We ran PET-OMat-S (machine-learned potential) on CaMg (Pm-3m) (at the lattice parameters of CaZn) (remark: without LO-TO splitting) and found that its ω$_{max}$(Γ) is 266 cm-1. We ran PBEsol on Ta5Nb3Pt2 (Amm2) and found that its atomic volume is 17 A^3/atom.